Calculated properties

amorphous InGaZnO4 with 6.9 OH per nm², band of the Al-C stretch of CH3 bonded to Al (mixed with the skeletal bend at Al bonded to C and three O; rock of CH3 bonded to Al; one mode per cell) at the reacting site before the step O-AlMe(OiPr)* + H2O → O-Al(OH)(OiPr)* + CH4 (earlier: AlMe2(OiPr) monomer binds at O-H and loses Me as CH4), 1.2 nm² cell by PBEsol (remark: not checked against measurements; one small patch, and a learned potential made the glass; rough, from few k-points) => integrated IR absorption intensity per cell, summed over both in-plane polarisations 18 km/mol
amorphous SiO2 with 4.1 OH per nm², band of the Si-O stretch of O bonded to Mo and Si (the lower in wavenumber of 2 such; one mode per cell) at the reacting site before the step O-H* + (O)2MoCl3* → (O)3MoCl2* + HCl (earlier: MoCl5 binds at O-H and loses Cl as HCl, then the grafted group loses Cl as HCl to another O-H), 1.5 nm² cell by rev-vdW-DF2 (remark: such values missed their lab check in r2SCAN+rVV10; one small patch, and a learned potential made the glass; less sure, as it couples to atoms that were held) => vibrational frequency in the harmonic approximation 805 cm-1
monoclinic HfO2, complex formed by a Cu interstitial and substitutional Lu on the Hf site, charge +1, spin 1/2, about C1 symmetry, nucleus: Cu with 4 O at 1.90 to 1.92 Å and 2 Hf at 2.55 Å, part of the defect and with the most spin by PBEsol on HSE06 geometries (remark: transition-metal guests' couplings missed their lab check; much of the isotropic part may be the PAW potential's error; the orbital term is left out, and may be large) => copper-63 isotropic hyperfine parameter -239 MHz
OH-terminated α-Al2O3(0001) with 15.3 bridging OH nm⁻², band of the C-C stretch of CH bonded to two C and Ru (mixed with the bend of CH bonded to two C and Ru; the lower in wavenumber of 2 such; 2 modes per cell) at the reacting site after the step O-H* + Ru(EtCp)2 → O-Ru(EtCp)* + EtCpH, lateral cell size 1.4 nm² by PBEsol (remark: the product may have lower forms) => mean bond length ⟨r⟩ of the stretching bonds 1.441 Å
bare tetragonal SrTiO3(001), SrO-ended, ordered monolayer of the phosphonic acid C6H7O3P (R-PO(OH)2 → RPO3H* + H*, R = phenyl, H* on a surface anion), 4.95 molecules per nm², 3 per cell by rev-vdW-DF2 (remark: this kind of calculation missed its lab check; such tilts were far too large) => average cant angle of the tails, measured from the surface normal 13.7 degrees
O-site N near the a-Al2O3/a-InGaZnO4 interface, 6.6 Å deep in the a-InGaZnO4 layer measured from interface 2, bonded to 2 Ga, 1 In and 1 Zn by TASK (remark: one site in one model; shallow levels aren't counted; includes a wider rearrangement of the stack; a more oxidized form may be more stable) => stable charge state at the VBM of amorphous InGaZnO4 5 e, most stable charge state when E_F lies at the CBM of a-InGaZnO4 -1 e
aqueous cleavage of the Si-Sb bond of SiH2(OH)-SbH2 (a cluster model of antimony-doped silicon) by OH⁻ with N(CH3)4⁺, 1 M pre-complexed etchant, +3 explicit H2O, direct reaction, no adduct formed by PBE0-D3(BJ)/SMD//B3LYP-D4 (remark: this method missed its lab check) => largest free energy barrier at 25 °C measured from the reactants or any preceding minimum 56.9 kJ mol⁻¹, log₁₀(k_TST/s⁻¹) per bond (25 °C, [preassociated etchant] = 1 M) 2.8
reaction Si2H6* + F* → SiH3SiH2* + HF* on Si-terminated IrSi(011) (axes b < a < c) precovered with 5.1 F per nm², simulation cell of 1.57 nm² in the surface plane by RPBE//rev-vdW-DF2 (remark: not checked against measurements; an adsorbed state may be short-lived; it may split as it lands; the surface itself rearranges; the layer rearranges into a higher form than its reference, and a lower one may exist; a bond is so stretched that an adsorbate may be little more than its pieces) => surface reaction energy ΔE, each adsorbate in its own cell -1.24 eV
Rh(acac)3 adsorbed on Rh(211) precovered with 5.6 Al per nm², 1.78 nm² cell, acac: acetylacetonate by RPBE//rev-vdW-DF2 (remark: the same calculation in rev-vdW-DF2 missed its lab check on clean surfaces) => adsorption energy (negative values indicate binding) 0.25 eV, ΔE_ads relative to the clean surface (positive = weaker adsorption) 0.23 eV
AlOs (Pm-3m), Br trapped at a vacancy of Os, Br adjacent to 8 Al and 6 Os by r2SCAN+rVV10 on rescaled r2SCAN geometries (remark: not checked against measurements; the small cell strains the interstitial, raising its energy) => binding energy E_b between the vacancy and the Br interstitial (zero-point vibrations omitted, positive if binding is favourable) 6.25 eV, Br–vacancy binding energy (relative to interstitial Br, positive for attraction, with r2SCAN ZPE correction) 6.28 eV
O_i defect in amorphous In-Ga oxide, cation ratio In:Ga = 1:5, at a site where it rests at charge 0 as a peroxide ion, with O bonded to Ga at 1.86 Å, Ga at 2.35 Å, and O bonded to Ga at 2.04 Å, Ga at 2.19 Å, In at 2.32 Å by HSE06 (relaxed in HSE06) (remark: a learned potential made the glass; not checked against measurements, and a related check on crystals missed; the RPA puts such levels lower in energy; one site in one model; includes a lasting rearrangement of the glass) => E_c − ε(0/-2) 1.40 eV
c-Si, complex formed by a substitutional Zn atom and a substitutional S atom, charge +1, spin 1/2, about Cs symmetry, nucleus: Si with 3 Si at 2.32 to 2.36 Å and 1 Zn at 2.41 Å, with the most spin, mean of 2 alike by PBEsol on HSE06 geometries (remark: probably depends on the cell's size) => N↑ − N↓ in the atom's Voronoi cell 0.091 electrons